La$_{2}$IrNi$_{4}$Sb$_{3}$ [P$\bar{4}$m2]
functional: r2SCAN+rVV10
density of states within about 0.4 eV of the Fermi level: 0.874 states/eV per atom

La$_{2}$Sc$_{2}$In$_{2}$O [I4/mmm], neutral H interstitial defect (H$_\text{i}$), simulation box of 35 atoms
functional: GGA-PBEsol
density of states within about 0.4 eV of the Fermi level: 0.615 states/eV per atom

Ta$_{2}$RhC [R$\bar{3}$m], Nb incorporated on the Ta sublattice (Nb$_\text{Ta}$), substitution level 1/14
functional: r²SCAN
density of states within about 0.4 eV of the Fermi level: 0.510 states/eV per atom

MgRh$_{2}$NiC [P4/mmm]
functional: GGA-PBEsol
remark: doubtful: the average over energy may be far from the value at the Fermi level itself, and can even change the other way
density of states within about 0.4 eV of the Fermi level: 0.405 states/eV per atom

Rh3PrB2 [P6/mmm]
functional: BEEF-vdW
density of states within about 0.4 eV of the Fermi level: 1.060 states/eV per atom
spin polarisation near the Fermi level: 59.42 %
largest spin moment on one atom: 2.011 μB

ZrNi$_{8}$Zn$_{3}$ [P3m1]
functional: TASK
density of states within about 0.4 eV of the Fermi level: 0.912 states/eV per atom

NpFe$_{4}$Al$_{8}$ [I4/mmm], Si incorporated on the Al sublattice (Si$_\text{Al}$) (14-fold site), x_Si = 6.25%
functional: MS1
remark: doubtful
density of states within about 0.4 eV of the Fermi level: 0.795 states/eV per atom
spin polarisation near the Fermi level: -62.75 %
net spin moment of the cell: 4.413 μB
largest spin moment on one atom: 3.720 μB

ZrCo$_{2}$Zn [P4/mmm]
functional: GGA-PBEsol
density of states within about 0.4 eV of the Fermi level: 0.330 states/eV per atom

Ta$_{4}$N$_{5}$ [I4/m], Sb incorporated on the Ta sublattice (Sb$_\text{Ta}$), x_Sb = 6.25%
functional: GGA-PBEsol
density of states within about 0.4 eV of the Fermi level: 0.219 states/eV per atom

FeRhNi$_{2}$ [I4/mmm]
functional: GGA-PBEsol
density of states within about 0.4 eV of the Fermi level: 1.062 states/eV per atom
spin polarisation near the Fermi level: -25.61 %
largest spin moment on one atom: 2.889 μB

TiTaW$_{6}$ [P4/mmm], Bi incorporated on the Ta sublattice (Bi$_\text{Ta}$), substitution level 1/4
functional: r²SCAN
density of states within about 0.4 eV of the Fermi level: 0.580 states/eV per atom

V7Rh [Im-3m], Cu substituting for Rh, 1 in 4
functional: r2SCAN+rVV10+SOC
density of states within about 0.4 eV of the Fermi level: 1.224 states/eV per atom

Mg2Pt6B [Fm-3m]
functional: rev-vdW-DF2
density of states within about 0.4 eV of the Fermi level: 0.489 states/eV per atom

Zr$_{2}$Ti$_{5}$N$_{7}$ [R$\bar{3}$m], Pb incorporated on the Ti sublattice (Pb$_\text{Ti}$) (site 3 of 3), x_Pb = 6.67%
functional: r²SCAN
density of states within about 0.4 eV of the Fermi level: 0.409 states/eV per atom

SrNiCu$_{2}$Ga$_{4}$ [R$\bar{3}$m], Co incorporated on the Ni sublattice (Co$_\text{Ni}$), substitution level 1/4
functional: GGA-PBEsol
density of states within about 0.4 eV of the Fermi level: 0.387 states/eV per atom

Pd$_{12}$Ag$_{3}$Ge [P4/mmm], neutral Ge-on-Ag antisite (Ge$_\text{Ag}$) (site 2 of 2), simulation box of 32 atoms
functional: TM
density of states within about 0.4 eV of the Fermi level: 0.813 states/eV per atom